Calculated properties

reaction Al(CH3CH(CH2)CH3)3Cl* + Ti(N(CH3)2)2Cl* → Ti(CH3CH(CH2)CH3)(N(CH3)2)2Cl* + Al(CH3CH(CH2)CH3)2Cl* on Al-terminated γ-TiAl(110)
functional: RPBE//rev-vdW-DF2
remark: this method puts whole depositions too far uphill
reaction energy with each species adsorbed separately: 0.53 eV

ClF3 over fluorinated β-Ga2O3(010) bearing F at 2.9 nm⁻² in terminal and 8.7 nm⁻² in bridging sites, coverage 0.73 per nm², intact
functional: r2SCAN+rVV10
remark: not checked against measurements; the surface is metastable, as it has a lower form
adsorption energy (negative if bound): -1.45 eV

SiGe (space group F-43m) doped with Sb to 1.5×10²¹ cm⁻³ (6.25% substitution of Ge), ordered alloy, periodic array of neutral dopants, at the undoped r2SCAN lattice, no spin-orbit coupling
functional: TASK on r2SCAN geometries
remark: the same calculation in HSE06 missed its lab check
optical effective mass m*_opt from rigidly filling the undoped host's conduction band with as many electrons: 0.383 m0
bare plasma frequency ω_p of the pristine host under rigid-band n-type doping to the same carrier density: 2.30 eV

wurtzite-structure AlN with 16.7% of its cation sites occupied by B, (0001) film at -2% biaxial strain, one quasi-random Al40B8N48 cell
functional: DFT-LDA
remark: not checked against measurements; linear only in small strains
longitudinal acoustic velocity along c (open circuit): 11.33 km/s

reaction Ti(N(CH3)2)3Cp(g) + 2 SiH3CH3(g) → TiSi2(s) + 7/5 CpH(g) + 3 CH3NCH2(g) + 29/5 H2(g)
functional: optB88-vdW//rev-vdW-DF2
remark: this method missed its lab check, putting depositions too far uphill
electronic contribution to the reaction energy: 6.29 eV
reaction Gibbs energy at 200 °C with all gaseous species at partial pressures of 1 bar: 0.97 eV
reaction Gibbs energy at 300 °C with all gaseous species at partial pressures of 1 bar: 0.05 eV
reaction Gibbs energy at 400 °C with all gaseous species at partial pressures of 1 bar: -0.87 eV

Ru(0001) with a quarter monolayer of atomic oxygen adsorbed at hcp hollows in a (2×2) arrangement, F atom (bonded to B; one of 2 alike) of intact adsorbed BF3, coverage 0.99 per nm²
functional: r2SCAN ΔSCF on r2SCAN+rVV10 geometries
remark: its lab check passed, but had no case like this
F 1s binding energy (referenced to the Fermi level, calibrated to one measured line): 685.25 eV

β-Si3N4, substitutional P impurity at the N site (P_N), on the N site with 3 Si neighbours at a mean 1.74 Å, net spin 1 μB at charge -1 and 0 μB at charge -2, in a metastable form at charge -2
functional: r2SCAN meta-GGA
remark: one charge is never the lowest (negative U); such values missed their lab check
full width at half maximum of the emission band at 0 K for hole capture at charge -2: 0.75 eV

In2O3 (amorphous), In atom (bonded to 5 O at 2.05 to 2.28 Å), defect-free, quenched sample 2
functional: r2SCAN with semicore states
remark: such values missed their lab check, which had only other elements; a learned potential made the glass
¹¹⁵In NMR quadrupolar coupling parameter C_Q: -148 MHz

amorphous In-Ga-Zn oxide (In:Ga:Zn = 1:1:2), Zn atom (bonded to 4 O; 2.62 Å from the defect) at an O vacancy (charge +2; the missing O was bonded to 1 In, 1 Ga and 2 Zn; nearest metals Zn at 2.4 Å, In at 2.4 Å, Zn at 2.6 Å, Ga at 2.8 Å and Ga at 3.6 Å)
functional: HSE06 on r2SCAN geometries
remark: such values missed their lab check; a learned potential made the glass; includes a lasting rearrangement of the glass
nuclear quadrupole coupling constant C_Q of ⁶⁷Zn: -30.4 MHz

low-density non-crystalline InGaZnO4 (mass density 5.24 g/cm³), O atom (neighbours Ga at 1.84 Å (which has 4 O), Zn at 1.91 Å (4 O), Zn at 2.01 Å (3 O); 3.02 Å from the defect) at interstitial H (charge -1; as H on metal; nearest metals Zn at 1.7 Å, Zn at 1.8 Å, Ga at 3.3 Å, In at 3.5 Å and In at 3.6 Å)
functional: r2SCAN meta-GGA
remark: not checked against measurements; a learned potential made the glass; usually not the lowest form at this charge; includes a lasting rearrangement of the glass; without the cell's charged background, about 0.2 eV higher per unit of positive charge; with the core hole its sign may differ
O 1s binding energy shift without final-state effects, relative to the O average in the defect-free film: 0.20 eV
O 1s BE shift (initial state only, same atom, defective minus pristine): 0.66 eV

Hf(NCO)4⁺ → Hf(NCO)3⁺ + NCO (gas phase)
functional: ωB97M-V//ωB97X-D3(BJ)
remark: not checked against measurements
fragmentation energy at 0 K: 1.93 eV

α-quartz SiO2 (P3221, trigonal), Si vacancy neighboring a substitutional Ge impurity at the Si site (V_Si–Ge_Si), charge 0, atom: Ge with 4 O at 1.72 to 1.81 Å, part of the defect
functional: r2SCAN meta-GGA
Ge Bader charge q (ground state): 2.55 e